r²SCAN+rVV10 predicts that tetragonal CdAl2SiSb4 (I-42m) has a magnetic moment per atom of 0.00 μB/atom.